Calculated properties

We ran HSE12s on a Fe-for-Re substitution in ReAgF6 (R-3, #148) (1/4 substitution) and found that its net μ_spin per cell is 9 Bohr magnetons and its largest atomic spin magnetic moment is 4.293 Bohr magnetons.

We ran r2SCAN on Ge substituting for Si in Ga2SiTe (I-42d) (1 in 8) and found that its lattice parameter along the a axis is 5.921 Å, its unit-cell edge length c is 11.82 Å, its average distance from the impurity site to the 4 nearest atoms is 2.431 Å and its ΔV_atom/V_atom is 0.339 %.

When a Se-for-Te substitution (site 2 of 2) in La8Ge3AsTe4 (R-3m, #166) (1/8 substitution) is calculated with MACE-MPA-0 (machine-learned potential), the substitution energy E_sub is -0.55 eV.

When Pd6AuIn8 (R-3, #148) is calculated with r2SCAN, the lattice parameter along the a axis is 7.884 Å and the unit-cell edge length c is 16.56 Å.

When the (001) face of LiRuO3 (P21/m, #11) (d_slab = 7.1 Å) is calculated with mBEEF (remark: doubtful: it includes the strain energy of another functional's geometry), the E_surf is 0.73 J m⁻².

When the (11-20) face of Cs2PtF6 (P-3m1, #164) (d_slab = 12.4 Å) is calculated with HSE03, the IP is 7.33 eV.

When the (110) surface of Rh5CuAl4 (P4/mmm) (8.4 Å film) is calculated with HSE06, the vacuum work function is 4.69 eV.

When a N-for-O substitution (4-fold site) in RbCrS2O8 (P-3, #147) (1/24 substitution) is calculated with PBEsol+DMFT, the maximum long-time d-shell magnetic moment in the paramagnetic phase is 2.943 Bohr magnetons and the largest instantaneous d-shell magnetic moment is 3.087 Bohr magnetons.

We ran LDA on the (010) face of CaMnF6 (C2/m, #12) (d_slab = 14.3 Å) and found that its largest atomic spin magnetic moment is 2.787 Bohr magnetons.

We ran r2SCANh on a Cl-for-F substitution (6-fold site) in layered perovskite K2ZnF4 (1/20 substitution) and found that its calculated largest Eg near the Fermi energy is 6.015 eV and its calculated E_LUMO − E_HOMO is 6.015 eV.

We ran r2SCAN on a Pt-for-Sn substitution in ilmenite-type CaSnO3 (1/8 substitution) and found that its substitution energy E_sub is 3.76 eV.

When a two-dimensional crystal of Nb2Se3 (P3m1, #156) (3 layers thick) is calculated with HISS, the density of electronic states g(E) within roughly 0.2 eV on either side of the Fermi level is 0.333 states/eV per atom.

We ran SevenNet-0 (machine-learned potential) on Ca4SnO5 (I4, #79) and found that its average volume per atom is 14.7 Å³ per atom.

Experiment gives undoped SiO2 (amorphous, fused silica) a band gap of 8.9 eV. When a vanadium-for-Si substitution (site 4 of 4) in SiO2 (C2, #5) (x_V = 12.5%) is calculated with PBEsol, the calculated largest Eg near the Fermi energy is 3.299 eV and the calculated E_LUMO − E_HOMO is 0.222 eV.

When AgSn (I4/m, #87) is calculated with mTASK, the density of electronic states g(E) within roughly 0.2 eV on either side of the Fermi level is 0.328 states/eV per atom.

We ran HSE06 on Pd4Si (Fdd2) (remark: doubtful: it relaxed to a cell whose proportions differ from the given one's by over 8%) and found that its density of electronic states g(E) within roughly 0.4 eV on either side of the Fermi level is 0.323 states/eV per atom.

We ran rev-vdW-DF2 on the (11-20) face of LiSnBr3 (R3c, #161) (d_slab = 7.2 Å) and found that its CBM depth below vacuum is 3.41 eV.

When the (100) surface of NbRh5 (Cmmm) (7.7 Å film) is calculated with HISS, the calculated energy gap is 0.00 eV.

When Pb substituting for Tl in Tl2ReCl6 (Fm-3m) (1 in 8) is calculated with r2SCAN (remark: not the ground state; doubtful: the cell's symmetry or starting geometry may have kept it from a lower structure), the average distance from the impurity site to the 12 nearest atoms is 3.350 Å and the ΔV_atom/V_atom is -2.370 %.

We ran r2SCAN on a S-for-As substitution (site 1 of 2) in In3PAsSb (Pm, #6) (1/4 substitution) (remark: doubtful) and found that its substitution energy E_sub is 0.02 eV.

When ordered In0.125Ga0.875P0.25As0.75 (Cm, #8) is calculated with M06-SX, the calculated largest Eg near the Fermi energy is 1.318 eV and the calculated E_LUMO − E_HOMO is 1.318 eV.

We ran PBEsol on a Ca-for-La substitution in La4AgGa (P4/mcc, #124) (1/16 substitution) and found that its density of electronic states g(E) within roughly 0.4 eV on either side of the Fermi level is 1.234 states/eV per atom.

We ran r2SCAN on the (010) surface of Y3Ru2Ge4 (C2/m) (8.6 Å film) and found that its density of electronic states g(E) within roughly 0.2 eV on either side of the Fermi level is 0.600 states/eV per atom.

When Ti5WGe2Si2 (Cmmm, #65) is calculated with optB88-vdW, the density of electronic states g(E) within roughly 0.2 eV on either side of the Fermi level is 0.764 states/eV per atom.